Calculated properties

When a CoPtF6(10-10) slab in R-3 (7.2-Å-thick slab) is calculated with DFT-r2SCAN, the net magnetic moment μ is 0.47 μB/atom.
We ran DFT-r2SCAN on MnRh2Sb in I4/mmm and found that its density of states N(E) averaged over approximately E_F ± 0.2 eV is 0.332 states/eV per atom, its average electron speed at the Fermi level is 6.615 10⁵ m/s, its spin polarization P close to the Fermi level is 8.82 % and its maximum spin magnetic moment on a single atom is 4.055 μB.
We ran HISS+SOC on a CdZn4Te5(100) slab in I-4 (4.9-Å-thick slab) and found that its calculated bandgap energy is 2.82 eV.
When Ba5Sr4Mg in P4/mmm is calculated with DFT-PBEsol, the bulk modulus K is 11 GPa.
We ran DFT-r2SCAN on Ir substituting for Rh (14-fold site) in Hf4Rh3Zn in I4/mmm (1 in 12) and found that its density of states N(E) averaged over approximately E_F ± 0.4 eV is 0.617 states/eV per atom.
When the (110) surface of Mg4Pt5Cu in P4/mmm (8.3 Å film) is calculated with DFT-PBEsol, the WF is 4.33 eV.
When a Ni2As(111) slab in Fm-3m (15.6-Å-thick slab) is calculated with BLYP, the density of states N(E) averaged over approximately E_F ± 0.2 eV is 0.815 states/eV per atom.
We ran DFT-HSE06 on neutral selenium on the platinum site (SePt) (next to 6 Se) in Sn2Pt2SSe7 in P1 (pure-element reservoirs, 36-atom supercell) (remark: doubtful: it includes the strain energy of another functional's geometry) and found that its E_form is 2.60 eV.
We ran DFT-r2SCAN on an arsenic-on-bismuth substitution (AsBi) in SrAuBi in P6_3/mmc (1-in-8 replacement) and found that its ΔE_sub is -0.51 eV.
When an yttrium-on-scandium substitution (YSc) (site 1 of 2) in Sc2GaAl3N6 in P4mm (1-in-8 replacement) is calculated with SCAN+rVV10, the calculated widest band gap in the vicinity of the Fermi level is 1.135 eV and the calculated energy gap between occupied and unoccupied states is 1.135 eV.
We ran DFT (LDA) on the (110) surface of WSnS3Se in Imm2 (15.3 Å film) and found that its WF is 5.60 eV.
When a MgPb2SSe2(11-20) slab in P3m1 (6.1-Å-thick slab) is calculated with SCAN+rVV10, the CBM depth below vacuum is 3.89 eV.
When an arsenic-on-selenium substitution (AsSe) (site 2 of 3) in Ba2Se3S in P1 (1-in-18 replacement) is calculated with r2SCAN+D4, the total spin magnetic moment of the cell is 1 μB and the maximum spin magnetic moment on a single atom is 0.281 μB.
When a 2D sheet of NpO2F2 in R-3m (N = 2 layers) is calculated with rVV10, the average distance from each atom to its closest neighbor is 2.043 Å, the separation of the outermost nuclei along the surface normal is 8.565 Å and the mean spacing of neighbouring layers is 5.015 Å.
When an yttrium-on-calcium substitution (Y_Ca) in reznitskyite (CaMgVO4F) (1-in-4 replacement) is calculated with DFT-HSE06, the calculated widest band gap in the vicinity of the Fermi level is 2.868 eV, the calculated energy gap between occupied and unoccupied states is 2.511 eV, the total spin magnetic moment of the cell is 1 μB and the maximum spin magnetic moment on a single atom is 0.769 μB.
We ran HSEsol on LaAu3 in P6_3/mmc and found that its calculated bandgap energy is 0.00 eV.